Computed values

[r2SCAN meta-GGA] ordered AlAs0.5Sb0.5 in No. 156: VRH shear modulus G = 36.48 GPa, VRH-averaged elastic modulus E = 91.93 GPa, elastic constant C11 = 116.3 GPa, elastic constant C12 = 41.36 GPa, elastic constant C13 = 30.16 GPa
[PET-MAD-S 1.6 (machine-learned potential)] W3MoGeSi7 in Cm: VRH shear modulus G = 170.5 GPa, VRH-averaged elastic modulus E = 396.7 GPa, isotropic Poisson ratio (VRH) = 0.163, longitudinal sound speed in the polycrystalline material = 6.721 km s⁻¹, vt (polycrystal) = 4.264 km s⁻¹, Debye temperature derived from elastic moduli = 586.0 K
[MACE-MPA-0+D3(BJ) (machine-learned potential)] AuCuIn2O4 in No. 12: VRH shear modulus G = 33.21 GPa, VRH-averaged elastic modulus E = 90.41 GPa, isotropic Poisson ratio (VRH) = 0.361, longitudinal sound speed in the polycrystalline material = 4.402 km s⁻¹, vt (polycrystal) = 2.053 km s⁻¹, Debye temperature derived from elastic moduli = 281.6 K
[MACE-MPA-0 (machine-learned potential)] Li4Cu4PAs3 in Amm2: VRH shear modulus G = 22.64 GPa, VRH-averaged elastic modulus E = 59.62 GPa
[PET-OMat-S (machine-learned potential)] LaBiS3 in No. 156: VRH shear modulus G = 13.20 GPa, VRH-averaged elastic modulus E = 36.47 GPa, elastic constant C11 = 73.07 GPa, elastic constant C12 = 47.61 GPa, elastic constant C13 = 40.87 GPa, elastic constant C33 = 60.49 GPa
[SevenNet-l3i5 (machine-learned potential)] ordered AlTa0.5Nb0.5O4 in No. 8: VRH shear modulus G = 71.75 GPa, VRH-averaged elastic modulus E = 189.5 GPa, isotropic Poisson ratio (VRH) = 0.321, longitudinal sound speed in the polycrystalline material = 7.244 km s⁻¹, vt (polycrystal) = 3.720 km s⁻¹, Debye temperature derived from elastic moduli = 539.3 K
[PET-OMat-S (machine-learned potential)] Zr3Si3N8 in P-6: VRH shear modulus G = 37.46 GPa, VRH-averaged elastic modulus E = 102.5 GPa, elastic constant C11 = 173.4 GPa, elastic constant C12 = 125.4 GPa, elastic constant C13 = 72.82 GPa, elastic constant C33 = 283.3 GPa
[MACE-MPA-0+D3(BJ) (machine-learned potential)] ZnSnPSb in No. 24: VRH shear modulus G = 19.68 GPa, VRH-averaged elastic modulus E = 53.45 GPa, isotropic Poisson ratio (VRH) = 0.358, longitudinal sound speed in the polycrystalline material = 4.091 km s⁻¹, vt (polycrystal) = 1.925 km s⁻¹, Debye temperature derived from elastic moduli = 216.8 K
[PET-OMat-S (machine-learned potential)] YMn3Hf3Ge6 in No. 183: VRH shear modulus G = 55.61 GPa, VRH-averaged elastic modulus E = 140.9 GPa, elastic constant C11 = 151.3 GPa, elastic constant C12 = 35.15 GPa, elastic constant C13 = 96.15 GPa, elastic constant C33 = 218.2 GPa
[PBE+D3(BJ)] In2S3 (diindium trisulfide) in No. 166, in the unit cell of Sb2S3: VRH shear modulus G = 16.28 GPa, VRH-averaged elastic modulus E = 39.61 GPa, elastic constant C11 = 93.45 GPa, elastic constant C12 = 34.69 GPa, elastic constant C13 = 5.56 GPa
[PET-MAD-S 1.6+D3(BJ) (machine-learned potential)] ordered CdCl1.5Br0.5 in No. 156: VRH shear modulus G = 11.27 GPa, VRH-averaged elastic modulus E = 29.08 GPa, elastic constant C11 = 57.68 GPa, elastic constant C12 = 21.90 GPa, elastic constant C13 = 11.10 GPa, elastic constant C33 = 25.34 GPa
[PET-OMat-S (machine-learned potential)] In2AlSb2As in P3m1: VRH shear modulus G = 21.52 GPa, VRH-averaged elastic modulus E = 55.49 GPa, elastic constant C11 = 76.23 GPa, elastic constant C12 = 31.60 GPa, elastic constant C13 = 23.08 GPa, elastic constant C33 = 86.93 GPa